Computed values

[r2SCAN] Ca2NCl in R-3m: second-order elastic constant C11 = 138 GPa, second-order elastic constant C12 = 38.1 GPa, second-order elastic constant C13 = 30.1 GPa, second-order elastic constant C33 = 116 GPa, second-order elastic constant C44 = 36.8 GPa, second-order elastic constant C14 = 4.6 GPa
[r2SCAN+U] Tl2Fe(SO4)2·6H2O Tutton salt: second-order elastic constant C46 = 0.3 GPa
[r2SCAN] Cs3AsO4 in Pnma: second-order elastic constant C11 = 46.6 GPa, second-order elastic constant C12 = 24.1 GPa, second-order elastic constant C13 = 24.9 GPa, second-order elastic constant C22 = 43.8 GPa, second-order elastic constant C23 = 22.3 GPa, second-order elastic constant C33 = 42.9 GPa
[r2SCAN+rVV10] Ac4N2Te2S in C2/m: second-order elastic constant C46 = 0.4 GPa